Relaxed structures from a DFT study of Te on As's site next to Zn on Ga's site in InGaAs2 (P-4m2)

They can include metastable forms and reference structures, such as a clean host or a free molecule. Learned potentials proposed many of the starting structures, and made any amorphous part.

A periodic cell (As127Ga63In64TeZn), relaxed in HSE06:
256
Lattice="-16.6389 0 11.8529 16.6389 0 11.8529 0 16.6389 -11.8529" pbc="T T T"
As 0.007 14.535 -10.239
Ga 2.1 14.555 -8.857
As -2.088 16.621 -7.493
As 2.088 16.611 -7.509
In 0 8.322 -5.927
In -4.16 12.479 -5.928
In 0.004 12.481 -5.924
In 4.16 12.479 -5.923
In -8.326 16.637 -5.922
In -4.176 16.63 -5.908
In 0.031 16.632 -5.922
In 4.15 16.616 -5.924
As 0.001 6.242 -4.33
As -4.161 10.4 -4.332
As -0.001 10.399 -4.33
As 4.16 10.398 -4.329
As 4.168 14.549 -4.318
As -8.316 14.554 -4.333
As -4.163 14.55 -4.323
As -0.005 14.555 -4.324
As 8.318 14.56 -4.332
Ga -6.241 10.401 -2.964
Ga -2.08 10.402 -2.964
Ga 2.08 10.4 -2.962
Ga 6.24 10.398 -2.961
Ga -10.392 14.555 -2.965
Ga -6.241 14.556 -2.959
Ga -2.079 14.556 -2.958
Ga 2.081 14.556 -2.963
Ga 6.242 14.552 -2.956
Ga 10.394 14.555 -2.966
As -2.08 8.323 -1.595
As 2.081 8.321 -1.592
As -6.242 12.477 -1.591
As -2.083 12.478 -1.591
As 2.08 12.478 -1.593
As 6.243 12.475 -1.59
As -10.39 16.632 -1.604
In -0.006 4.318 -0.121
In -4.175 4.175 0.002
In -8.319 8.324 0.003
In -4.162 8.327 -0.004
In 0 8.337 0.003
In 4.162 8.318 0.004
In 8.318 8.318 0.003
In -12.477 12.481 0.004
In -8.321 12.482 0.003
In -4.162 12.48 0.003
In 0 12.485 -0.001
In 4.16 12.479 0.001
In 8.32 12.475 0.004
In 8.311 16.637 -0.002
In 12.464 16.624 0.002
As -4.232 2.08 1.582
Te -0.017 2.08 1.592
As 4.221 2.08 1.589
As -8.324 6.24 1.594
As -4.169 6.248 1.596
As 4.163 6.243 1.599
As 8.319 6.238 1.596
As 0.007 6.264 1.614
As -12.479 10.398 1.596
As -8.32 10.402 1.597
As -4.16 10.4 1.597
As 0.001 10.411 1.599
As 4.16 10.401 1.596
As 8.318 10.398 1.597
As 12.479 10.399 1.597
As -12.476 14.556 1.599
As -8.319 14.561 1.596
As -4.159 14.56 1.595
As 0 14.564 1.595
As 4.158 14.561 1.594
As 8.315 14.559 1.594
As 12.469 14.551 1.596
Ga -10.403 6.24 2.964
Ga -6.25 6.24 2.967
Ga -2.092 6.241 2.958
Ga 2.1 6.245 2.996
Ga 6.242 6.234 2.97
Ga -10.4 10.402 2.965
Ga -6.242 10.4 2.962
Ga -2.08 10.399 2.964
Ga 2.082 10.411 2.966
Ga 6.239 10.397 2.965
Ga 10.397 10.399 2.962
Ga 14.559 10.4 2.964
Ga -10.397 14.566 2.969
Ga -6.24 14.561 2.962
Ga -2.079 14.559 2.962
Ga 2.08 14.564 2.962
Ga 6.236 14.559 2.964
Ga 10.389 14.559 2.967
Ga 14.546 14.559 2.958
Ga -2.271 2.08 3.066
Zn 2.29 2.08 3.095
As -6.248 4.161 4.336
As 2.088 4.189 4.344
As 6.238 4.154 4.331
As -10.398 8.321 4.329
As -6.24 8.321 4.331
As -2.078 8.317 4.332
As 2.081 8.34 4.334
As 6.238 8.319 4.333
As 10.395 8.32 4.328
As -14.558 12.46 4.334
As -10.401 12.481 4.333
As -6.244 12.479 4.328
As -2.08 12.479 4.331
As 2.08 12.488 4.332
As 6.241 12.478 4.329
As 10.399 12.478 4.331
As 14.561 12.482 4.332
As -2.088 4.178 4.36
In 8.314 0 5.922
In -12.481 4.161 5.927
In -8.326 4.162 5.931
In -4.176 4.169 5.945
In 0.031 4.167 5.931
In 4.15 4.183 5.929
In 8.314 4.16 5.922
In 12.477 4.163 5.921
In -12.476 8.324 5.923
In -8.319 8.323 5.925
In -4.16 8.32 5.925
In 0.003 8.319 5.929
In 4.16 8.321 5.931
In 8.317 8.319 5.927
In 12.474 8.328 5.918
In -8.322 12.48 5.927
In -4.165 12.472 5.918
In 0 12.478 5.926
In 4.162 12.475 5.923
In 8.32 12.476 5.925
In -4.161 16.637 5.921
In 0 16.633 5.923
As -12.476 2.08 7.522
As -8.318 2.08 7.522
As -4.161 2.08 7.525
As 0.003 2.08 7.518
As 4.16 2.08 7.506
As 8.317 2.08 7.519
As 12.474 2.08 7.516
As -12.471 6.245 7.515
As -8.316 6.245 7.52
As -4.163 6.249 7.53
As -0.005 6.244 7.529
As 4.168 6.25 7.535
As 8.318 6.239 7.521
As 12.467 6.248 7.509
As -8.32 10.4 7.522
As -4.161 10.399 7.521
As -0.001 10.4 7.523
As 4.16 10.402 7.524
As 8.319 10.399 7.522
As -4.171 14.551 7.509
As 0.001 14.558 7.523
As 4.168 14.554 7.515
Ga -10.395 2.08 8.894
Ga -6.24 2.08 8.893
Ga -2.074 2.08 8.887
Ga 2.088 2.08 8.881
Ga 6.232 2.08 8.881
Ga 10.394 2.08 8.887
Ga -10.392 6.244 8.888
Ga -6.241 6.243 8.894
Ga -2.08 6.243 8.895
Ga 2.081 6.243 8.89
Ga 6.242 6.247 8.897
Ga 10.394 6.244 8.887
Ga -14.547 6.25 8.88
Ga 14.544 6.259 8.867
Ga -6.241 10.398 8.889
Ga -2.081 10.397 8.889
Ga 2.08 10.4 8.891
Ga 6.24 10.401 8.892
Ga -2.095 14.54 8.867
Ga 2.092 14.549 8.88
As -14.516 4.167 10.244
As -10.39 4.167 10.249
As 14.521 4.173 10.224
As -2.118 16.627 10.224
As 2.123 16.633 10.244
As -6.236 -0.002 10.257
As -2.078 0.001 10.256
As 2.08 0.001 10.254
As 6.237 0.001 10.254
As 10.392 -0.001 10.254
As -6.236 4.162 10.257
As -2.079 4.16 10.256
As 2.08 4.16 10.254
As 6.237 4.16 10.254
As 10.392 4.161 10.254
As -10.399 8.32 10.259
As -6.242 8.322 10.261
As -2.083 8.322 10.262
As 2.08 8.321 10.26
As 6.243 8.324 10.263
As 10.397 8.321 10.257
As -6.242 12.478 10.257
As -2.08 12.476 10.258
As 2.081 12.479 10.261
As 6.24 12.479 10.259
In -0.006 16.481 11.732
In 0.002 0.002 11.849
In 4.158 0 11.85
In 0.002 4.159 11.849
In 4.158 4.161 11.85
In -4.162 12.472 11.849
In -12.444 0.011 11.874
In -8.315 0.001 11.852
In -4.156 0 11.852
In -12.444 4.15 11.874
In -8.315 4.16 11.852
In -4.156 4.16 11.852
In 8.311 4.162 11.851
In -4.162 8.32 11.855
In -0.001 8.314 11.852
In 4.16 8.32 11.854
In 0 12.462 11.856
As -8.283 2.08 13.444
As -4.145 2.08 13.446
As 0.003 2.08 13.445
As 4.151 2.08 13.445
As 8.292 2.08 13.444
As -4.159 6.239 13.448
As 0 6.236 13.447
As 4.158 6.239 13.447
As 0.001 10.388 13.452
Ga -10.366 2.08 14.791
Ga -6.219 2.08 14.814
Ga -2.072 2.08 14.814
Ga 2.077 2.08 14.815
Ga 6.222 2.08 14.818
Ga 10.349 2.08 14.825
Ga -6.24 6.238 14.815
Ga -2.079 6.24 14.815
Ga 2.08 6.236 14.815
Ga 2.082 10.389 14.819
As -10.401 0.007 16.184
As -6.24 0.001 16.184
As -2.079 0 16.183
As 2.08 0.002 16.185
As 6.236 0 16.185
As 10.391 -0.001 16.189
As -6.24 4.16 16.184
As -2.079 4.16 16.183
As 2.08 4.158 16.184
As 6.236 4.16 16.185
As -2.08 8.32 16.184
As 2.08 8.312 16.185
In 4.158 0 17.78
In 0 4.166 17.776
As 0.001 2.08 19.368
Ga -2.08 2.08 20.721
Ga 2.078 2.08 20.735

A periodic cell (As127Ga63In64TeZn), relaxed in DD-r2SCAN (8% exact exchange):
256
Lattice="-16.578 0 11.8196 16.578 0 11.8196 0 16.578 -11.8196" pbc="T T T"
As 0.007 14.481 -10.206
Ga 2.093 14.503 -8.832
As -2.082 16.56 -7.474
As 2.082 16.553 -7.493
In 0.001 8.291 -5.91
In -4.144 12.433 -5.911
In 0.004 12.435 -5.907
In 4.145 12.433 -5.906
In -8.296 16.576 -5.905
In -4.162 16.569 -5.891
In 0.031 16.572 -5.907
In 4.136 16.556 -5.907
As 0.001 6.219 -4.314
As -4.145 10.362 -4.316
As 0 10.361 -4.314
As 4.145 10.36 -4.313
As -8.286 14.501 -4.317
As -4.147 14.497 -4.306
As -0.005 14.503 -4.309
As 4.153 14.496 -4.302
As 8.287 14.506 -4.316
Ga -6.218 10.363 -2.955
Ga -2.073 10.364 -2.955
Ga 2.073 10.361 -2.953
Ga 6.217 10.359 -2.952
Ga -10.354 14.502 -2.956
Ga 2.073 14.503 -2.954
Ga 10.356 14.502 -2.957
Ga -6.218 14.502 -2.95
Ga -2.071 14.503 -2.95
Ga 6.22 14.499 -2.948
As -2.072 8.292 -1.594
As 2.074 8.29 -1.591
As -6.219 12.431 -1.59
As -2.075 12.432 -1.59
As 2.072 12.432 -1.592
As 6.22 12.429 -1.589
As -10.353 16.571 -1.602
As -6.213 16.576 -1.594
In -0.006 4.305 -0.122
In -4.159 4.159 0.003
In -8.288 8.293 0.004
In -4.146 8.296 -0.003
In 0 8.307 0.004
In 4.147 8.287 0.005
In 8.287 8.287 0.003
In -12.431 12.435 0.005
In -8.291 12.436 0.003
In -4.146 12.434 0.003
In 0 12.439 0
In 4.145 12.433 0.001
In 8.29 12.43 0.004
In 8.281 16.576 -0.002
In 12.419 16.563 0.003
As -4.216 2.072 1.583
Te -0.011 2.072 1.592
As 4.203 2.072 1.592
As -8.293 6.217 1.594
As -4.154 6.225 1.595
As 0.007 6.242 1.614
As 4.148 6.22 1.599
As 8.289 6.215 1.596
As -12.433 10.36 1.595
As -8.29 10.363 1.596
As -4.145 10.362 1.597
As 0.001 10.373 1.599
As 4.145 10.363 1.595
As 8.288 10.359 1.596
As 12.433 10.361 1.597
As -12.43 14.503 1.599
As -8.289 14.507 1.596
As -4.144 14.507 1.595
As 0 14.51 1.594
As 4.143 14.507 1.593
As 8.285 14.506 1.594
As 12.424 14.498 1.595
Ga -10.365 6.217 2.955
Ga -6.227 6.217 2.959
Ga -2.085 6.217 2.951
Ga 2.093 6.22 2.988
Ga 6.219 6.211 2.961
Ga -14.503 10.351 2.958
Ga -10.362 10.364 2.957
Ga -6.219 10.362 2.954
Ga -2.072 10.361 2.956
Ga 2.075 10.372 2.958
Ga 6.216 10.358 2.957
Ga 10.359 10.361 2.954
Ga 14.506 10.362 2.956
Ga -10.359 14.512 2.961
Ga -6.217 14.508 2.954
Ga -2.072 14.505 2.954
Ga 2.072 14.51 2.954
Ga 6.213 14.506 2.955
Ga 10.351 14.505 2.959
Ga 14.493 14.505 2.951
Ga -2.262 2.072 3.058
Zn 2.285 2.072 3.089
As -6.225 4.146 4.32
As 6.216 4.138 4.316
As -2.082 4.162 4.345
As 2.082 4.17 4.326
As -10.359 8.29 4.313
As -6.217 8.29 4.316
As -2.07 8.287 4.317
As 2.073 8.308 4.318
As 6.216 8.288 4.317
As 10.356 8.29 4.312
As -14.505 12.415 4.318
As -10.362 12.435 4.317
As -6.221 12.433 4.312
As -2.072 12.433 4.316
As 2.073 12.442 4.316
As 6.219 12.432 4.313
As 10.361 12.432 4.315
As 14.508 12.436 4.317
In 8.284 0 5.906
In -12.435 4.145 5.911
In -8.296 4.147 5.915
In 8.284 4.145 5.906
In 12.432 4.147 5.905
In -4.162 4.154 5.929
In 0.031 4.151 5.913
In 4.136 4.167 5.912
In -12.43 8.294 5.906
In -8.289 8.292 5.909
In -4.144 8.289 5.909
In 0.004 8.287 5.913
In 4.144 8.289 5.914
In 8.287 8.289 5.91
In 12.428 8.297 5.901
In -8.291 12.434 5.91
In -4.15 12.425 5.901
In 0.001 12.432 5.91
In 4.148 12.429 5.906
In 8.289 12.43 5.909
In -4.146 16.575 5.905
In 0 16.572 5.907
As -12.431 2.072 7.505
As -8.288 2.072 7.505
As -4.146 2.072 7.509
As 0.003 2.072 7.5
As 4.145 2.072 7.489
As 8.287 2.072 7.502
As 12.428 2.072 7.499
As -12.424 6.222 7.497
As -8.286 6.222 7.503
As -4.147 6.226 7.514
As -0.005 6.22 7.511
As 4.153 6.226 7.518
As 8.287 6.216 7.504
As 12.422 6.225 7.492
As -8.289 10.362 7.505
As -4.145 10.36 7.504
As 0 10.362 7.506
As 4.145 10.363 7.507
As 8.288 10.361 7.505
As -4.156 14.498 7.492
As 0.001 14.504 7.506
As 4.154 14.5 7.497
Ga 14.491 6.236 8.842
Ga -2.087 14.486 8.842
Ga -10.357 2.072 8.869
Ga -6.217 2.072 8.869
Ga -2.066 2.072 8.862
Ga 2.08 2.072 8.856
Ga 6.209 2.072 8.856
Ga 10.356 2.072 8.862
Ga -14.492 6.227 8.855
Ga -10.354 6.221 8.863
Ga -6.218 6.22 8.87
Ga -2.071 6.22 8.87
Ga 2.073 6.22 8.865
Ga 6.22 6.224 8.872
Ga 10.356 6.221 8.862
Ga -6.218 10.36 8.864
Ga -2.073 10.359 8.864
Ga 2.073 10.361 8.866
Ga 6.217 10.363 8.867
Ga 2.085 14.496 8.855
As -2.071 0 10.224
As 2.073 0 10.221
As 6.214 0 10.222
As 10.355 -0.001 10.222
As -6.213 4.146 10.225
As -2.071 4.144 10.224
As 2.073 4.144 10.221
As 6.214 4.144 10.222
As 10.355 4.146 10.222
As -14.462 4.151 10.212
As -10.353 4.151 10.218
As 14.467 4.157 10.192
As -10.361 8.289 10.227
As -6.219 8.291 10.229
As -2.075 8.291 10.229
As 2.072 8.29 10.228
As 6.22 8.294 10.231
As 10.359 8.291 10.225
As -6.219 12.432 10.225
As -2.072 12.431 10.226
As 2.074 12.433 10.228
As 6.217 12.433 10.227
As -2.11 16.565 10.192
As 2.116 16.571 10.212
In -0.006 16.417 11.698
In -12.4 0.011 11.843
In -8.285 0.001 11.819
In -4.141 0 11.819
In 0.003 0.001 11.816
In 4.143 -0.001 11.816
In -12.4 4.133 11.842
In -8.285 4.144 11.819
In -4.141 4.144 11.819
In 0.003 4.143 11.816
In 4.143 4.145 11.816
In 8.281 4.147 11.817
In -4.146 8.289 11.822
In 0 8.283 11.819
In 4.145 8.29 11.821
In -4.146 12.426 11.816
In 0 12.415 11.823
As -8.253 2.072 13.411
As -4.13 2.072 13.413
As 0.003 2.072 13.412
As 4.136 2.072 13.411
As 8.261 2.072 13.41
As -4.144 6.216 13.414
As 0 6.212 13.414
As 4.143 6.216 13.413
As 0.001 10.349 13.418
Ga -10.328 2.072 14.75
Ga -6.196 2.072 14.773
Ga -2.064 2.072 14.773
Ga 2.07 2.072 14.774
Ga 6.199 2.072 14.776
Ga 10.311 2.072 14.783
Ga -6.217 6.215 14.773
Ga -2.071 6.217 14.773
Ga 2.072 6.213 14.774
As -10.362 0.006 16.135
As -6.216 0.001 16.135
As -2.071 0 16.135
As 2.073 0.002 16.136
As 6.213 0 16.136
As 10.353 -0.001 16.14
As -6.216 4.144 16.135
As -2.071 4.145 16.135
As 2.073 4.142 16.136
As 6.213 4.145 16.136
As -2.072 8.289 16.135
As 2.073 8.281 16.136
In 4.143 -0.001 17.731
In 0 4.15 17.727
As 0.002 2.072 19.317
Ga -2.072 2.072 20.663
Ga 2.071 2.072 20.677

A periodic cell (As127Ga63In64TeZn), relaxed in r2SCAN:
256
Lattice="-16.6121 0 11.8449 16.6121 0 11.8449 0 16.6121 -11.8449" pbc="T T T"
As 0.007 14.511 -10.226
Ga 2.097 14.535 -8.85
As -2.086 16.595 -7.491
As 2.086 16.591 -7.512
In 0.001 8.308 -5.923
In -4.153 12.459 -5.923
In 0.004 12.461 -5.919
In 4.153 12.459 -5.918
In -8.313 16.61 -5.917
In -4.17 16.603 -5.903
In 0.032 16.607 -5.92
In 4.144 16.59 -5.92
As 0.002 6.232 -4.323
As -4.154 10.384 -4.324
As 0 10.383 -4.323
As 4.154 10.381 -4.321
As -8.303 14.531 -4.325
As -4.156 14.527 -4.314
As -0.005 14.533 -4.317
As 4.162 14.527 -4.31
As 8.304 14.536 -4.324
Ga -6.231 10.384 -2.962
Ga -2.077 10.385 -2.962
Ga 2.077 10.383 -2.96
Ga 6.23 10.381 -2.959
Ga -10.376 14.532 -2.962
Ga -6.231 14.532 -2.956
Ga -2.075 14.533 -2.956
Ga 2.078 14.533 -2.961
Ga 6.232 14.529 -2.954
Ga 10.377 14.532 -2.964
As -2.076 8.309 -1.599
As 2.078 8.307 -1.596
As -6.232 12.457 -1.595
As -2.079 12.458 -1.595
As 2.077 12.458 -1.596
As 6.233 12.455 -1.593
As -10.375 16.606 -1.606
As -6.226 16.61 -1.598
In -0.006 4.314 -0.123
In -4.168 4.168 0.003
In -8.305 8.31 0.004
In -4.155 8.313 -0.004
In 0.001 8.324 0.004
In 4.155 8.304 0.005
In 8.304 8.304 0.003
In -12.457 12.461 0.005
In -8.308 12.461 0.003
In -4.155 12.459 0.003
In 0 12.465 0
In 4.154 12.458 0.001
In 8.307 12.455 0.004
In 8.298 16.61 -0.002
In 12.444 16.597 0.003
As -4.225 2.077 1.587
Te -0.008 2.077 1.598
As 4.209 2.077 1.599
As -8.31 6.23 1.598
As -4.163 6.238 1.6
As 4.156 6.232 1.604
As 8.306 6.228 1.6
As 0.007 6.254 1.618
As -12.459 10.381 1.6
As -8.307 10.385 1.601
As -4.153 10.383 1.601
As 0.001 10.394 1.603
As 4.153 10.384 1.6
As 8.305 10.381 1.601
As 12.459 10.382 1.601
As -12.456 14.533 1.604
As -8.306 14.537 1.6
As -4.152 14.536 1.599
As 0 14.54 1.599
As 4.152 14.537 1.598
As 8.302 14.535 1.598
As 12.45 14.528 1.6
Ga -10.386 6.23 2.962
Ga -6.24 6.23 2.965
Ga -2.089 6.23 2.957
Ga 2.097 6.231 2.994
Ga 6.231 6.223 2.968
Ga -14.533 10.373 2.964
Ga -10.383 10.385 2.963
Ga -6.232 10.383 2.96
Ga -2.076 10.382 2.962
Ga 2.079 10.392 2.964
Ga 6.229 10.38 2.963
Ga 10.38 10.382 2.96
Ga 14.536 10.383 2.962
Ga -10.38 14.542 2.968
Ga -6.23 14.538 2.96
Ga -2.076 14.535 2.96
Ga 2.077 14.539 2.961
Ga 6.226 14.535 2.962
Ga 10.372 14.536 2.965
Ga 14.523 14.535 2.957
Ga -2.267 2.077 3.065
Zn 2.289 2.077 3.095
As 6.228 4.147 4.324
As -6.238 4.154 4.329
As 2.086 4.174 4.332
As -10.38 8.308 4.322
As -6.229 8.307 4.324
As -2.074 8.304 4.325
As 2.077 8.324 4.326
As 6.228 8.305 4.325
As 10.378 8.307 4.32
As -14.535 12.442 4.326
As -10.384 12.46 4.325
As -6.234 12.458 4.32
As -2.076 12.458 4.324
As 2.077 12.467 4.325
As 6.232 12.458 4.322
As 10.383 12.458 4.324
As 14.538 12.462 4.325
As -2.086 4.171 4.354
In 8.301 -0.001 5.919
In -12.46 4.154 5.924
In -8.313 4.155 5.928
In -4.17 4.162 5.942
In 0.032 4.159 5.925
In 4.144 4.175 5.925
In 8.301 4.154 5.919
In 12.457 4.156 5.918
In -12.456 8.311 5.919
In -8.306 8.309 5.922
In -4.152 8.306 5.922
In 0.004 8.304 5.926
In 4.153 8.306 5.927
In 8.304 8.306 5.923
In 12.454 8.314 5.914
In -8.308 12.459 5.923
In -4.158 12.451 5.914
In 0.001 12.457 5.922
In 4.156 12.454 5.919
In 8.306 12.456 5.922
In -4.155 16.609 5.918
In 0 16.606 5.919
As -12.456 2.077 7.522
As -8.305 2.077 7.522
As -4.154 2.077 7.526
As 0.003 2.077 7.518
As 4.154 2.077 7.506
As 8.304 2.077 7.519
As 12.454 2.076 7.515
As -12.45 6.235 7.514
As -8.303 6.235 7.52
As -4.156 6.239 7.531
As -0.005 6.232 7.528
As 4.161 6.238 7.535
As 8.304 6.229 7.521
As 12.447 6.238 7.508
As -8.307 10.383 7.522
As -4.154 10.382 7.521
As 0 10.383 7.523
As 4.154 10.384 7.524
As 8.306 10.382 7.522
As -4.165 14.527 7.508
As 0.002 14.534 7.522
As 4.162 14.53 7.514
Ga -10.378 2.077 8.888
Ga -6.23 2.077 8.888
Ga -2.07 2.077 8.881
Ga 2.084 2.077 8.875
Ga 6.222 2.077 8.875
Ga 10.377 2.077 8.881
Ga -14.522 6.24 8.873
Ga -10.376 6.233 8.882
Ga -6.231 6.233 8.889
Ga -2.075 6.232 8.889
Ga 2.078 6.232 8.884
Ga 6.232 6.236 8.891
Ga 10.377 6.234 8.881
Ga 14.52 6.249 8.861
Ga -6.231 10.381 8.883
Ga -2.077 10.38 8.883
Ga 2.077 10.383 8.885
Ga 6.23 10.384 8.886
Ga -2.092 14.516 8.861
Ga 2.09 14.526 8.874
As -2.075 0 10.245
As 2.077 0 10.242
As 6.227 0 10.243
As 10.376 -0.001 10.243
As -14.491 4.16 10.232
As -10.375 4.16 10.239
As -6.226 4.155 10.247
As -2.075 4.153 10.245
As 2.077 4.153 10.243
As 6.227 4.153 10.243
As 10.376 4.154 10.243
As 14.497 4.166 10.212
As -10.383 8.306 10.248
As 2.077 8.307 10.249
As 10.381 8.308 10.246
As -6.231 12.458 10.246
As -2.076 12.456 10.246
As 2.078 12.458 10.249
As 6.23 12.459 10.248
As -2.115 16.6 10.212
As 2.121 16.606 10.232
As -6.232 8.308 10.25
As -2.079 8.308 10.25
As 6.233 8.311 10.252
In -0.006 16.451 11.722
In -8.302 0.001 11.844
In -4.15 0 11.844
In 0.003 0.001 11.841
In 4.152 -0.001 11.842
In -8.302 4.152 11.844
In -4.15 4.153 11.844
In 0.003 4.152 11.841
In 4.152 4.154 11.842
In 8.298 4.155 11.843
In -4.155 8.306 11.848
In 0 8.3 11.845
In 4.154 8.307 11.846
In 0.001 12.441 11.849
In -4.155 12.452 11.842
In -12.426 0.012 11.868
In -12.426 4.141 11.868
As -8.271 2.077 13.441
As -4.139 2.076 13.443
As 0.003 2.076 13.441
As 4.145 2.077 13.441
As 8.279 2.077 13.44
As -4.152 6.229 13.444
As 0 6.225 13.444
As 4.152 6.228 13.443
As 0.001 10.371 13.448
Ga -10.351 2.077 14.781
Ga -6.21 2.076 14.804
Ga -2.068 2.076 14.805
Ga 2.074 2.076 14.805
Ga 6.212 2.077 14.808
Ga 10.332 2.077 14.815
Ga -6.23 6.227 14.805
Ga -2.076 6.23 14.805
Ga 2.077 6.226 14.806
As -10.384 0.007 16.169
As -6.23 0 16.168
As -2.076 0 16.168
As 2.077 0.002 16.169
As 6.226 0 16.169
As 10.374 -0.001 16.173
As -6.23 4.152 16.168
As -2.076 4.153 16.168
As 2.077 4.151 16.169
As 6.226 4.153 16.169
As -2.076 8.307 16.169
As 2.077 8.298 16.169
In 4.152 -0.001 17.769
In 0 4.159 17.764
As 0.002 2.076 19.359
Ga -2.076 2.077 20.707
Ga 2.075 2.077 20.72
